Simulation summary

formula & symmetry & case & theory & remark & result \\
\hline
Hf2ZrTiSe8 & #12 & substitutional In impurity at the Hf site (InHf), sublattice concentration 1/8 & r²SCAN+D3(BJ) & - & substitutional energy 3.67 eV \\
Sr2RuPt3Ge4 & #115 & substitutional Au impurity at the Pt site (AuPt) (4-fold site), sublattice concentration 1/9 & SOGGA11 & - & average DOS within approximately ±0.4 eV of the Fermi level 0.447 states/eV per atom \\
AlPSSe3 & #1 & substitutional Br impurity at the S site (BrS), sublattice concentration 1/8 & HSE06 & - & unit-cell edge length a 5.909 angstrom; cell length b 5.924 angstrom; unit cell dimension c 6.191 angstrom; average bond length at the dopant site (2 nearest neighbors) 2.634 angstrom; lattice volume change on a per-atom basis 1.756 % \\
Pb4SnSe2Te3(100) slab & #44 & 8.9 Å thick film & SOGGA & - & ionization potential (IP) 4.59 eV \\
pentatitanium trisilicide & #193 & substitutional Na impurity at the Si site (NaSi), sublattice concentration 1/12 & r²SCAN+D3(BJ)-ATM & - & average DOS within approximately ±0.4 eV of the Fermi level 0.736 states/eV per atom \\
Cs2PoAt6 & #225 & substitutional Al impurity at the Po site (AlPo), sublattice concentration 1/4 & r²SCAN+D3(BJ) & doubtful: it includes the strain energy of another functional's geometry & substitutional energy -0.54 eV \\
Li2BeGeSe4 & #82 & - & HSE06 & - & ΔE_f -0.92 eV/atom \\
Pb4SSe3(010) slab & #12 & 6.4 Å thick film & PET-MAD-S 1.6 (machine-learned potential) & - & surface energy σ 0.52 J m⁻² \\
Sr2RhZn & #160 & neutral vacancy on the Sr sublattice (VSr) (site 2 of 2), 28-atom simulation cell, with respect to the elemental phases & PBEsol & - & E_form 2.20 eV \\
TaNb6Ru7 & #12 & - & PBEsol & - & theoretical band gap E_g 0.00 eV \\
Al2BNAsP & #8 & - & HSE06 & - & unit-cell edge length a 11.29 angstrom; cell length b 3.427 angstrom; unit cell dimension c 4.941 angstrom; density 3.533 g/cm³; average distance from each atom to its closest neighbor 1.860 angstrom; average distance between each P atom and its closest neighbour 2.032 angstrom \\
BaZnGe & - & (11-20) surface slab, ≈9 Å thick, Ba → La substitution at the outermost Ba sites & r²SCAN & - & average DOS within approximately ±0.2 eV of the Fermi level 0.679 states/eV per atom \\